NaLi2As (space group Fm-3m); HSE06@PBE; calculated VBM–CBM gap 1.75 eV
3C-SiC (space group F-43m), -2.4% uniaxial strain along [110]; PBE0; calculated VBM–CBM gap 2.92 eV [measured: unstrained SiC (β (cubic, diamond-type), F-43m): band gap 2.2 eV]